Task: estimate the HSE06 hybrid DFT result for Rb4Au4Se2TeS in Imm2 (at 2 GPa).
Answer: calculated min. direct gap 2.999 eV

Task: estimate the HSE06 hybrid DFT result for ordered Cd0.4Hg0.2Zn0.4S in R3m.
Answer: calculated min. direct gap 1.685 eV and hole effective mass m_h* harmonically averaged over directions 0.471 m_0

Q: What does HSE06 hybrid DFT give for YSc2InN4 in P4/mmm (+1% isotropic strain within the (001) plane)?
A: The calculated min. direct gap is 1.271 eV.

Q: What does SCAN give for ScCu3Ga2O6 in P-3m1 (lattice fixed to that of ScCu3In2O6)?
A: The calculated min. direct gap is 1.128 eV.

Task: estimate the DD-r²SCANH result for ordered Mg0.5Cd0.25Zn0.25Se in Cm.
Answer: calculated min. direct gap 3.252 eV

Task: estimate the HSE06 hybrid DFT result for dolomite (CaMgC2O6).
Answer: calculated min. direct gap 7.725 eV

Task: estimate the DFT (PBEsol) result for LiZrPtIn in F-43m.
Answer: calculated min. direct gap 1.637 eV

Task: estimate the GLLB-SC result for ordered Hf0.5Zr0.5S1.5Se0.5 in Pm (+2% [001] uniaxial strain).
Answer: calculated min. direct gap 1.859 eV

Q: What does HSE06 hybrid DFT give for AgCd2GaTe4 in I-42m (+1% (001) biaxial strain, out-of-plane dimension fixed)?
A: The calculated min. direct gap is 1.268 eV, the strain energy is 1.811 meV/atom and the ⟨σ_∥⟩ (tension positive) is 0.853 GPa.

Q: What does SCAN+rVV10 give for ordered Sn0.5Ge1.5O3 in R3?
A: The calculated min. direct gap is 3.618 eV.

Task: estimate the HSE06 hybrid DFT result for Sc2BiSbO8 in Immm.
Answer: calculated min. direct gap 2.273 eV and hole effective mass m_h* harmonically averaged over directions 1.628 m_0

Q: What does TASK give for ordered ZnSe0.125Te0.875 in P-4m2?
A: The calculated min. direct gap is 2.485 eV.